compound	system	method	remark	result
β-Si₃N₄(0001) with 6.0 surface NH₂ and 6.0 surface NH species per square nanometre	reaction N-SiH2Cl* + H → N-SiH2* + HCl (ligand's removal by a hydrogen atom; following N-H* + SiH2Cl2 → N-SiH2Cl* + HCl; the grafted Si is bonded to one NH of the surface), 1.50 nm² surface cell	ωB97M-V//r²SCAN+rVV10	not checked against measurements; a lower path may exist	surface reaction barrier from the adsorbed reactant, E_act 0.91 eV; saddle-point energy relative to the separated reactants 0.92 eV; energy barrier of the reverse surface reaction, from adsorbed products 0.53 eV; effective energy barrier including the desorption step (largest climb from any state to any later state) 0.92 eV
α-cristobalite SiO₂(101) with 4.9 NH₂ per 100 Å²	etch step (*O)3SiF + HF(g) → (*O)2SiF2 + *OH (HF breaking the Si-O back bond, with a neighbouring group of the surface as the proton's relay), 1.63 nm² surface cell	HSE06-D3(BJ)//r²SCAN+rVV10	r2SCAN+rVV10 missed its lab check on barriers; the surface is metastable, as it has a lower form	E(TS) − E(adsorbed reactants) 1.25 eV; relative TS energy (separated reactants = 0) 0.62 eV; activation energy of the reverse reaction 0.87 eV
fluorine-passivated Ge(100)-2×1 surface with one fluorine atom on each dimer atom	etch step (*Ge)2(*GeF)GeF + H2O(g) → (*Ge)2(*GeF)Ge(OH) + HF(g) (H2O replacing F), 1.28 nm² surface cell	r²SCAN+rVV10	this method missed its lab check on barriers	E(TS) − E(adsorbed reactants) 0.68 eV; relative TS energy (separated reactants = 0) -0.08 eV; backward activation energy Ea,b (adsorbed products as reference) 0.44 eV; overall Ea (max. rise from any state to a later one, incl. desorption) 0.90 eV
(2×1) Si(001) at zero adsorbate coverage	reaction SiHCl3(g) → SiCl3* + H* (dissociative adsorption) at facing atoms of two dimer rows (bare Si and bare Si), 2.36 nm² supercell	r²SCAN+rVV10	this method missed its lab check on barriers; a bare dimer is flat rather than buckled in some state; a spin crossing wasn't calculated	E(TS) − E(adsorbed reactants) 0.82 eV; relative energy of the TS (separated reactants = 0) 0.39 eV; reverse barrier height 2.63 eV; overall energy barrier (largest rise from any state to a subsequent one) 0.82 eV
hydroxylated w-ZnO(0001) with 5.6 bridging OH nm⁻²	reaction O-ZnCl* + H2O → O-Zn(OH)* + HCl (co-reactant's ligand exchange; following O-H* + ZnCl2 → O-ZnCl* + HCl; the grafted Zn is bonded to one O and one OH of the surface), 1.08 nm² supercell	RPBE//r²SCAN+rVV10	r2SCAN+rVV10 missed its lab check on barriers; a higher saddle may lie on the way; a lower path may exist; other bonds change too; the barrier may be largely the molecule's release from another site; the polar slab has an unscreened field; the products lie above the transition state; the reference surface relaxed to a lower form; the saddle covers only part of the step; the surface rearranged as it relaxed	E(TS) − E(adsorbed reactants) 1.09 eV; relative energy of the TS (separated reactants = 0) 0.28 eV; overall Ea (max. rise from any state to a later state, incl. desorption) 1.82 eV
bare monoclinic ZrO2(001)	etch step NF3(g) → F (on 2 Zr) + NF2 (near the surface, with no covalent bond to it) (NF3 breaking its N-F bond), 1.07 nm² cell	rev-vdW-DF2//r²SCAN+rVV10	not checked against measurements; the surface is metastable, as it has a lower form	forward activation barrier starting from the adsorbed reactant 0.07 eV; transition-state energy vs. reactants at infinite separation -0.25 eV; Ea,rev 0.33 eV; overall barrier (largest rise from any state to a later one) 0.07 eV
clean GaAs(110)	etch step CHF3(g) → CHF2 (on 1 As) + F (on 1 Ga) (CHF3 breaking its C-F bond), 1.35 nm² surface cell	HSE06-D3(BJ)//r²SCAN+rVV10	not checked against measurements	E(TS) − E(adsorbed reactants) 1.49 eV; relative TS energy (separated reactants = 0) 1.22 eV; activation energy of the reverse reaction 1.78 eV; overall energy barrier (largest rise from any state to a later one) 1.49 eV
otherwise clean Si₀.₅Ge₀.₅(001)-(2×1) coherently strained to Si (−2.0% strain)	reaction SiHCl* → SiCl* + H* (decomposition of an adsorbed fragment; the group's H moves to a surface Ge atom that is bonded to its site) bridging neighbouring atoms of two dimers in one row (Si and Si), 2.36 nm² surface cell	RPBE//r²SCAN+rVV10	r2SCAN+rVV10 missed its lab check on barriers; one random arrangement of the alloy; the reference surface relaxed to a lower form	reaction barrier 0.87 eV; reverse reaction barrier 0.67 eV
hydroxylated α-Al2O3(0001), with 15.3 bridging OH per nm²	reaction O-H* + Ge(OEt)4 → O-Ge(OEt)3* + EtOH (first ligand exchange), 1.37 nm² cell	r²SCAN+rVV10	this method missed its lab check on barriers	E(TS) − E(adsorbed reactants) 0.35 eV; relative energy of the TS (separated reactants = 0) -0.96 eV; reverse energy barrier from the product state before desorption 0.66 eV; overall Ea (max. rise from any state to a later state, incl. desorption) 0.87 eV
otherwise bare GaN(101̄0) surface under +1.5% biaxial strain	reaction CH3* + H* → CH4(g) (recombinative desorption) at two bonded surface atoms (Ga-CH3 and N-H), 1.35 nm² surface cell	ωB97M-V//r²SCAN+rVV10	r2SCAN+rVV10 missed its lab check on barriers	reaction barrier 2.58 eV; energy barrier of the reverse surface reaction, from adsorbed products 1.14 eV